1. zinc-blende SiC, Ni interstitial (Ni_i), q = +1, 1 unpaired spin: HSE06 distance from Ni to Si (the 5th to 6th nearest Si among the neighbors of Ni and of its starting site) 2.36 Å, stretching force constant between Ni and Si (the 5th to 6th nearest Si among the neighbors of Ni and of its starting site) 4.2 eV/Å²